DFT results

At the r²SCAN ΔSCF on r²SCAN+rVV10 geometries level, a surface Zn atom (bonded to 3 O, and to F of the adsorbate; 1.0 Å below the adsorbate-free surface's top heavy atom; Zn-O 1.86 to 1.96 Å, Zn-adsorbate F 2.01 Å; one of 3 alike) beside the adsorbed product of the step WF5* → WF4* + F* (earlier: WF6 dissociates at its bond to F) on bare (10-10) facet of hexagonal wurtzite ZnO (areal coverage of 0.75 per square nanometer) (remark: its lab check passed, but had no case like this; its calibration, in a metal, may not carry over; the product may have lower forms) shows a core-level Zn 2p3/2 binding energy (from the vacuum level of the adsorbate-free surface, calibrated to one measured line) of 1026.28 eV.